First-principles data

compound, symmetry, theory, shear modulus G [GPa], E [GPa]
Pb₂Be₄Ir₉La₂, P6/mmm, r2SCAN, 48, 132
ReHg₃O₆, P1̄, r²SCAN+rVV10, 6, 18
A15 PtTi₃, -, PBE, 57, 153
Co₂VHf, Fm3̄m, r2SCAN, 79, 207